* TiCl₄ adsorbate on a bare m-HfO₂(001) slab, 0.95 intact molecules per nm²: RPA+rSE@PBEsol//r2SCAN+rVV10 (remark: not checked against measurements; the surface is metastable, as it has a lower form; at best metastable, as a reacted form is lower in r2SCAN+rVV10) adsorption energy (negative if bound) -2.97 eV
* adsorption structure of ClF₃ on bare, non-hydroxylated β-Ga₂O₃(010), 0.73 intact molecules per nm²: rev-vdW-DF2//r2SCAN+rVV10 (remark: not checked against measurements; the surface is metastable, as it has a lower form; at best metastable, as a reacted form is lower in r2SCAN+rVV10) adsorption energy (negative if bound) -1.10 eV